Computed values

| Crystal | Case | Theory | Remark | Integrated spin magnetization in the atom's Voronoi volume [electrons] |
|---|---|---|---|---|
| diamond cubic Si | (C(Si) + V(Si)) complex, charge +1, spin 1/2, about C3v symmetry, nucleus: Si with 4 Si at 2.35 to 2.41 Å, 3.75 Å from the atom with the most spin, mean of 6 alike | DD-PBE0 on HSE06 geometries | sensitive to the k-mesh | 0.011 |